According to DFT-PBEsol, a (331)-oriented surface of Ni (Fm-3m) (off-cut from (111), not reconstructed) (remark: not checked against measurements) has a work function of 4.77 eV. Experiment gives Ni (Fm-3m) a work function of 4.96 eV (average value). According to DFT (r2SCAN), a (111)-oriented surface of intermetallic FeAl (Pm-3m) (slab thickness 16.4 Å, stepped termination, in-plane cell 4.02 Å × 6.96 Å) (remark: a lower, probably false magnetic state was set aside) has a work function of 4.75 eV. According to DFT (r2SCAN), cleavage along a (110) plane decorated with H interstitials in Nb (Im-3m) (1 H per 4 primitive in-plane unit cells (planar density 3.24 × 10¹⁴ cm⁻²), electrically neutral cell, cleaved between layers initially 2.34 Å apart, H on the relaxed fracture surface) has a work function (of the face with H) of 4.44 eV. At the r²SCAN+rVV10 on rescaled PBEsol geometries level, a (901)-oriented surface of W (Im-3m) (off-cut from (100), not reconstructed) (remark: not checked against measurements) shows a work function of 4.17 eV. In experiments on W (bcc, Im-3m), the work function is 4.5 eV. According to RPBE on rescaled PBEsol geometries, a (401)-oriented surface of Pt (Fm-3m) (off-cut from (100), not reconstructed) (remark: not checked against measurements) has a work function of 5.32 eV. Measurements on Pt (Fm-3m) find a work function of 5.36 eV (average over surfaces). According to DFT (r2SCAN), cleavage fracture on a (111) plane decorated with Si_Ir substitutional defects in Ir (Fm-3m) (1 Si per 4 primitive in-plane unit cells (planar density 3.91 × 10¹⁴ cm⁻²), electrically neutral cell, cleaved between layers initially 2.22 Å apart, Si on the relaxed fracture surface) has a work function (of the face with Si) of 5.30 eV. At the DFT (r2SCAN) level, a (110)-oriented surface of titanium silicide (TiSi2) (Cmcm) (C49 structure, axes a < c < b, 17.1 Å slab, relaxed in the 1×1 cell, cut between atomic planes 0.70 Å apart, with Ti outermost on both sides) (remark: r2SCAN probably overstates the clean faces' magnetism) shows a work function of 3.38 eV. When TiSi2 (Fddd) is measured, the work function is 3.95 eV. According to r²SCAN+rVV10 on rescaled PBEsol geometries, the (7 7 -1) facet of Rh (Fm-3m) (off-cut from (110), not reconstructed) (remark: not checked against measurements; run without spin, though a magnetic state lies lower) has a work function of 4.70 eV. According to DFT (r2SCAN), cleavage through a sheet of Si on Ge sites in the (100) plane of Ge (Fd-3m) (1.55 Si per nm² or 1 per 4 primitive cells of the plane, neutral cell, cut between atomic planes 1.42 Å apart, with Si on the relaxed surface after cleaving) (remark: the clean faces are a reconstruction, which may need heat to form) has a work function (of the face with Si) of 4.80 eV.